DFT results

compound & theory & remark & log10 k_des (s⁻¹) at 200 °C & log10 k_des (s⁻¹) at 300 °C & log10 k_des (s⁻¹) at 400 °C \\
\hline
cyclic C(CHCH3)CHCHCHCH adsorbed on the Rh(111) surface & detailed balance with unit sticking on optB88-vdW//rev-vdW-DF2 & the same calculation in rev-vdW-DF2 missed its lab check on binding energies & -17.7 & -11.3 & -6.8 \\
CH3 adsorbate on a Sc/Si-terminated ScSi(010) slab (bulk axes c < a < b) & detailed balance with unit sticking on optB88-vdW//rev-vdW-DF2 & the same calculation in rev-vdW-DF2 missed its lab check on binding energies; the program warned about an electronic state & -8.2 & -4.0 & -1.1 \\
HF on Si-terminated Mo5Si3(110) & detailed balance with unit sticking on r²SCAN+rVV10//rev-vdW-DF2 & the same calculation in rev-vdW-DF2 missed its lab check on binding energies & 11.7 & 12.0 & 12.2 \\
CH2CO adsorbed on Mo(111) & detailed balance with unit sticking on r²SCAN+rVV10//rev-vdW-DF2 & the same calculation in rev-vdW-DF2 missed its lab check on binding energies & -12.9 & -7.6 & -3.9 \\
CH2CHOH adsorbed on Pt(111) & detailed balance with unit sticking on RPBE//rev-vdW-DF2 & the same calculation in rev-vdW-DF2 missed its lab check on binding energies & 11.8 & 12.8 & 13.4 \\
MoCl3 adsorbed on the Si-terminated (10-11) surface of hexagonal MoSi2 & detailed balance with unit sticking on r²SCAN+rVV10//rev-vdW-DF2 & the same calculation in rev-vdW-DF2 missed its lab check on binding energies; the surface itself rearranges; some starts fell apart, so it may be short-lived & -18.6 & -12.2 & -7.7 \\
AlH2F on Al/Co-terminated CoAl(110) & detailed balance with unit sticking on r²SCAN+rVV10//rev-vdW-DF2 & the same calculation in rev-vdW-DF2 missed its lab check on binding energies; the slab's lower magnetic state isn't used & -26.0 & -18.7 & -13.6 \\
Si2H6 on δ-Ni2Si(100), Ni-terminated, in the b < a < c axis setting & detailed balance with unit sticking on r²SCAN+rVV10//rev-vdW-DF2 & the same calculation in rev-vdW-DF2 missed its lab check on binding energies & -19.0 & -12.5 & -8.0 \\
Al(CH3)2Cl on Al-terminated Al3Ta(110) & detailed balance with unit sticking on r²SCAN+rVV10//rev-vdW-DF2 & the same calculation in rev-vdW-DF2 missed its lab check on binding energies & 0.7 & 3.7 & 5.7 \\
C2H2 adsorbed on Ir(111) & detailed balance with unit sticking on r²SCAN+rVV10//rev-vdW-DF2 & the same calculation in rev-vdW-DF2 missed its lab check on binding energies & -18.2 & -12.0 & -7.7 \\
CH3OH adsorbed on Ni/Si-terminated NiSi(010) (axes b < a < c) & detailed balance with unit sticking on rev-vdW-DF2 & this method missed its lab check on binding energies & 7.6 & 9.0 & 10.0 \\
CHCCCH* on Si-terminated IrSi(011) (setting with b < a < c) & detailed balance with unit sticking on optB88-vdW//rev-vdW-DF2 & the same calculation in rev-vdW-DF2 missed its lab check on binding energies & -10.8 & -5.7 & -2.1 \\
CO on Si-terminated NbSi2(10-12) & detailed balance with unit sticking on optB88-vdW//rev-vdW-DF2 & the same calculation in rev-vdW-DF2 missed its lab check on binding energies & 1.7 & 4.1 & 5.8 \\
adsorption complex of cyclo[CH(SiH3)CHCHCHCH] on the (011) plane of MnP-type RhSi terminated by Si atoms (b the shortest axis, c the longest) & detailed balance with unit sticking on r²SCAN+rVV10//rev-vdW-DF2 & the same calculation in rev-vdW-DF2 missed its lab check on binding energies; a pose with a barely broken bond is lower; some starts fell apart, so it may be short-lived & -2.7 & 1.2 & 3.9 \\
AlCl2I/θ-CuAl2(001) (Al-terminated) & detailed balance with unit sticking on RPBE//rev-vdW-DF2 & the same calculation in rev-vdW-DF2 missed its lab check on binding energies & 4.6 & 6.7 & 8.1 \\
AlHF2 adsorbed on Al/Ir-terminated IrAl(110) & detailed balance with unit sticking on optB88-vdW//rev-vdW-DF2 & the same calculation in rev-vdW-DF2 missed its lab check on binding energies; a bond is so stretched that an adsorbate may be little more than its pieces & -13.8 & -8.4 & -4.7 \\
SiH3F on Co/Si-terminated CoSi(100) & detailed balance with unit sticking on r²SCAN+rVV10//rev-vdW-DF2 & the same calculation in rev-vdW-DF2 missed its lab check on binding energies; some starts fell apart, so it may be short-lived; the slab's lower magnetic state isn't used & 1.8 & 4.2 & 5.9 \\
HCN on Si-terminated TaSi2(10-12) & detailed balance with unit sticking on r²SCAN+rVV10//rev-vdW-DF2 & the same calculation in rev-vdW-DF2 missed its lab check on binding energies & -5.5 & -1.5 & 1.3 \\
SiH3I adsorbed on Si-terminated ZrSi2(021) (axes c < a < b) & detailed balance with unit sticking on optB88-vdW//rev-vdW-DF2 & the same calculation in rev-vdW-DF2 missed its lab check on binding energies & 10.6 & 11.5 & 12.1 \\
cyclic CH2CH2CH2CH2CH2 adsorbed on the Ru(10-15) surface & detailed balance with unit sticking on r²SCAN+rVV10//rev-vdW-DF2 & the same calculation in rev-vdW-DF2 missed its lab check on binding energies & 5.7 & 7.6 & 8.9 \\
AlCp adsorbed on Al/Sc-terminated Al3Sc(111) & detailed balance with unit sticking on RPBE//rev-vdW-DF2 & the same calculation in rev-vdW-DF2 missed its lab check on binding energies & 3.5 & 5.6 & 7.0 \\
NH3 adsorbed on N-terminated ε-TaN(10-11) & detailed balance with unit sticking on rev-vdW-DF2 & this method missed its lab check on binding energies & -1.3 & 1.6 & 3.6 \\
CH3CH(CH3)NCHCHNC(CH2)CH3 on Al/Ni-terminated NiAl(110) & detailed balance with unit sticking on r²SCAN+rVV10//rev-vdW-DF2 & the same calculation in rev-vdW-DF2 missed its lab check on binding energies & -11.2 & -5.6 & -1.7 \\
Mo((CH3)3CN)2(N(CH3)2)2 adsorbed on Si-terminated Mo3Si(110) & detailed balance with unit sticking on rev-vdW-DF2 & this method missed its lab check on binding energies & -8.1 & -2.5 & 1.4 \\